BSE on r²SCAN run on AsC2F13S (P21/c, no. 14) finished: linear dichroism of the C K edge = 16.40 Mb, depth of the C K edge's first peak under the conduction band by the Bethe-Salpeter equation = 5.3 eV
r²SCANh run on CuGaTe4Zn2 (I-42m, no. 121) (remark: without LO-TO splitting) finished: highest zone-center phonon = 204 cm⁻¹
r2SCAN run on Ba5I4Si(110) surface (I4/m, no. 87) finished: surface energy = 0.24 J/m²
DD-RSH-CAM with spin-orbit coupling run on Al2GeMgN4 (I-42m, no. 121) finished: calculated excess of the least direct gap over the band gap by DD-RSH-CAM = 0.00 eV
r2SCAN run on BaLi6Pt6 (Immm, no. 71) finished: volume = 16.6 Å³ per atom
r2SCAN run on As2Ca2OSr2 (I4/mmm, no. 139) finished: calculated band gap = 1.48 eV
strained cells' levels (r²SCAN, without spin-orbit coupling) run on tetradymite-type Bi2Te2Se (R-3m), temperature: 600, bands: hse06, carriers: electrons, doping: 19 finished: electrons' deformation potential = 4.5 eV
HSE06 run on In2P4SnZn (I-4, no. 82) finished: calculated band gap = 1.51 eV
r2SCAN run on AgGaGeO4 (R3c, no. 161) finished: bulk modulus = 45 GPa
HSE06 run on Ba2I2Te (P-3m1, no. 164) finished: calculated band gap = 3.32 eV
r²SCAN+U run on rocksalt NiO finished: density = 6.78 g/cm³, energy above competing phases = -93 meV/atom; vs experiment: density = 6.67 g/cm³ (cubic, 298 K)
r2SCAN run on B2BaO6Zr (R-3c, no. 167) finished: density = 4.37 g/cm³, energy above competing phases = -24 meV/atom, cohesive energy = 6.89 eV/atom
HSE06, with r²SCAN's spin-orbit correction run on P2S6Sn (R3, no. 146) finished: calculated band gap in the photodiode = 2.16 eV
r2SCAN run on Ba3TmRu2O9 (P63/mmc) finished: formation energy = -2.55 eV per atom
DD-RSH-CAM with spin-orbit coupling run on BiO19Ta7 (P-6c2, no. 188) finished: calculated band gap = 4.87 eV
r²SCAN+rVV10 run on AgAl2CuSe2Te2(11-1) surface (C2, no. 5) finished: surface energy = 0.52 J/m²
r²SCAN+U run on GdFeO3-type O3TbV (remark: 4f moments left out) finished: magnetic moment = 0.00 μB per atom
r2SCAN run on Ti3TlC (Pm-3m), (111) surface finished: surface energy = 2.22 J/m²
r²SCAN+rVV10 run on fluorite-type F2Ra finished: bulk modulus = 59 GPa
r2SCAN run on B4Cr3 (Immm, no. 71) finished: bulk modulus = 215 GPa
r2SCAN run on Ag2BeSnSe4 (I-42m) finished: calculated band gap = 0.18 eV
a model fitted to full electron-phonon transport (PBEsol, on bands fitted to HSE06's) run on Al2GaInO6 (C2/c, no. 15) finished: best power factor with electrons, as a mean over directions, by a model fitted to full matrix elements = 3.1 μW/(cm K²)
r²SCAN with spin-orbit coupling run on Ti5O2 (C2/m) finished: band gap by r2SCAN with spin-orbit coupling = 0.00 eV
HSE06 run on Ag2GaInS4 (I-4, no. 82) finished: calculated band gap = 1.85 eV
r2SCAN run on ordered Hf0.25Zr0.75C (Pm-3m, no. 221) finished: bulk modulus = 234 GPa
derived from AMSET without the carriers' screening of phonons (r²SCAN's bands fitted to HSE06's, with spin-orbit coupling), and from the phonons' Boltzmann equation (r²SCAN) run on ordered MgSe0.5S0.5 (P-4m2, no. 115) finished: peak figure of merit with holes at 600 K for the lattice scaled from 300 K = 0.056
r²SCAN+rVV10 run on AlBMgO4 (Pnma, no. 62) finished: formation energy = -3.08 eV per atom
r2SCAN run on O4Rb2Zn3(110) surface (C2/c, no. 15) finished: surface energy = 0.42 J/m²
r²SCAN+rVV10 run on HoAlGe (Cmcm), (010) surface finished: surface energy = 1.56 J/m²
PBEsol run on OZr3 (R-3c, no. 167), wavelength: 555, thickness: 200 finished: least plasma energy over polarisations = 1.78 eV, ratio of the second-greatest to the greatest of the three principal plasma energies = 0.66, reflectance at 555 nm = 57 %, plasmonic quality −ε1/ε2 at 555 nm = 0.02, lightness L* = 79.9, redness a* = 0.00
r²SCAN+rVV10 run on SrMgIn2 (Pnma), (102) surface finished: surface energy = 0.79 J/m²
Boltzmann equation in r²SCAN, with C's mass set to 100 run on CHf3Pd (Cmcm, no. 63), temperature: 300, mass of: C, mass: 100.0 (remark: without scattering by electrons; metallic, and in good metals electrons carry most of the heat; the lattice part leaves out scattering by electrons, so may be too high) finished: lattice thermal conductivity along b at 300 K by the Boltzmann equation in r2SCAN, with one element's mass changed = 4.32 W/(m K), lattice thermal conductivity along c at 300 K by the Boltzmann equation in r2SCAN, with one element's mass changed = 7.41 W/(m K)